Calculated properties

r²SCAN+rVV10 with HSE06 band edges run on cubic CdTe(100)/cubic Mg3NF3(100) finished: hole barrier from CdTe into Mg3NF3 = 1.71 eV, electron barrier from Mg3NF3 into CdTe = -2.48 eV
r²SCAN+rVV10 with HSE06 band edges run on cubic ZnSe(110)/tetragonal Ga2AsP(112) [zincblende (110)], coincidence cell 2 (remark: not checked against measurements) finished: hole barrier from ZnSe into Ga2AsP = -0.83 eV, electron barrier from Ga2AsP into ZnSe = -0.25 eV